In3ScCa2O8 (Cm) / DFT-r2SCAN / formation energy: -2.60 eV per atom
CuK2Rb3AsP (R3m) / GAM / formation energy: -0.07 eV per atom
Ta3As (I-4) / PET-MAD-S 1.6 (machine-learned potential) / formation energy: -0.38 eV per atom
CdPb2O2I2 (C2/m), two-dimensional (2D) nanosheet, 1-layer-thick film / rVV10 / formation energy: -1.08 eV per atom
Al5AgNi4 (P4/mmm) / DFT (LDA) (remark: doubtful: it includes the strain energy of another functional's geometry) / formation energy: -0.59 eV per atom
NiRh2Ru7 (P3m1) / DFT (LDA) (remark: doubtful: it includes the strain energy of another functional's geometry) / formation energy: 0.04 eV per atom
CuI2Cl (P2_1/m) / DFT-r2SCAN / formation energy: -0.40 eV per atom
Rb2KCu3As2 (R-3m) / DFT-r2SCAN / formation energy: -0.36 eV per atom
ZnN2O6 (Pa-3) / DFT-r2SCAN / formation energy: -0.59 eV per atom; vs measured: formation enthalpy -483.7 kJ/mol, or -0.557 eV/atom (298 K)
Pd8Pt4Ti3Zr (I4/mmm) / r2SCAN+SOC / formation energy: -0.80 eV per atom
Pb2AlZr5 (I4/mcm) / DFT-r2SCAN / formation energy: -0.45 eV per atom
AcLi2BS4 (I-42m) / DFT-r2SCAN / formation energy: -1.56 eV per atom
Ir2SrAs2 (I4/mmm) / r2SCAN+SOC (remark: doubtful: it includes the strain energy of another functional's geometry) / formation energy: -0.68 eV per atom
K3CdH5 (I4/mcm) / DFT-PBEsol / formation energy: -0.19 eV per atom
CoMnTiGe (F-43m) / DFT-PBEsol / formation energy: -0.50 eV per atom
GaPdLa (P-62m) / r2SCAN+rVV10+SOC (remark: doubtful: it includes the strain energy of another functional's geometry) / formation energy: -0.88 eV per atom
Hf4CoBi2 (I4/mcm) / DFT-r2SCAN / formation energy: -0.33 eV per atom
HfBaSe3 (P-1) / TPSS (remark: doubtful: it includes the strain energy of another functional's geometry) / formation energy: -1.72 eV per atom
NaAsS2 (C2/c) / rSCAN (remark: doubtful: it includes the strain energy of another functional's geometry) / formation energy: -0.70 eV per atom
RbAgInCl6 (C2) / r2SCAN+D3(BJ)-ATM / formation energy: -1.33 eV per atom
Ni2Co2Ce3LaN2 (Fmmm) / SevenNet-l3i5 (machine-learned potential) / formation energy: -0.60 eV per atom
full-Heusler SnPd2Sc / DFT-PBEsol / formation energy: -0.91 eV per atom
ordered Ba0.5Sr0.5Ir (Pmc2_1) / BEEF-vdW / formation energy: -0.27 eV per atom
TiVCrMn (F-43m) / DFT-r2SCAN / formation energy: 0.05 eV per atom
Mg2Y3Ag (P4/mmm) / DFT-PBEsol / formation energy: -0.18 eV per atom
Ba4CaTa3O12 (Im-3m) / MACE-MPA-0 (machine-learned potential) / formation energy: -3.12 eV per atom
Cd2PbSeTe2 (Cm) / PET-OMat-S+D3(BJ) (machine-learned potential) / formation energy: -0.32 eV per atom
Pt2IrS6 (C2/m), two-dimensional (2D) nanosheet, 1-layer-thick film / MS1 (remark: doubtful: it includes the strain energy of another functional's geometry) / formation energy: -0.27 eV per atom
magnesium orthosilicate (Fd-3m) / DFT-PBEsol / formation energy: -2.85 eV per atom; vs measured: formation enthalpy -2127 kJ/mol, or -3.1492 eV/atom (ringwoodite, 298 K)
Bi2SnHg (Fm-3m) / PET-OMAD-S (machine-learned potential) / formation energy: 0.06 eV per atom
Mn5B2Ge (I4/mcm) / PET-OMat-S (machine-learned potential) / formation energy: -0.34 eV per atom
GaFe5 (C2/m) / DFT-r2SCAN / formation energy: -0.09 eV per atom